Within r²SCAN+rVV10, orthorhombic SrCaMgP2 [Cmc21, No. 36] (at 600 K) is found to have a median mean free path of heat carriers of 16 nm, a median phonon group velocity (heat-carrying modes) of 2.9 km s⁻¹ and a median lifetime of heat-carrying phonons of 5.0 ps.
Within r²SCAN, monoclinic MgB12C2 (at 300 K) is found to have a median mean free path of heat carriers of 130 nm, a median phonon group velocity (heat-carrying modes) of 7.7 km s⁻¹ and a median lifetime of heat-carrying phonons of 18 ps.
orthorhombic BaSrMgBi2 [Cmc21, No. 36] (at 300 K) was studied in r²SCAN+rVV10, where its median mean free path of heat carriers equals 25 nm, its median phonon group velocity (heat-carrying modes) equals 1.4 km s⁻¹ and its median lifetime of heat-carrying phonons equals 16 ps.
orthorhombic CaRu2O6 [Pnma, No. 62] (at 300 K) was studied in r²SCAN, where its median mean free path of heat carriers equals 33 nm, its median phonon group velocity (heat-carrying modes) equals 3.4 km s⁻¹ and its median lifetime of heat-carrying phonons equals 8.9 ps.
Within r²SCAN+U, Cs2MnF5 [P4/mmm] (at 300 K) is found to have a median mean free path of heat carriers of 4.0 nm, a median phonon group velocity (heat-carrying modes) of 1.7 km s⁻¹ and a median lifetime of heat-carrying phonons of 3.1 ps.
KGdTe2 [R-3m] (at 300 K) was studied in r²SCAN+rVV10, where its median mean free path of heat carriers equals 21 nm, its median phonon group velocity (heat-carrying modes) equals 1.4 km s⁻¹ and its median lifetime of heat-carrying phonons equals 14 ps.
NiGaS2 [I212121] (at 600 K) was studied in r²SCAN, where its median mean free path of heat carriers equals 13 nm, its median phonon group velocity (heat-carrying modes) equals 2.6 km s⁻¹ and its median lifetime of heat-carrying phonons equals 4.6 ps.
Within r²SCAN, cubic ZrIrSb [F-43m, No. 216] (at 600 K) is found to have a median mean free path of heat carriers of 24 nm, a median phonon group velocity (heat-carrying modes) of 2.4 km s⁻¹ and a median lifetime of heat-carrying phonons of 9.8 ps.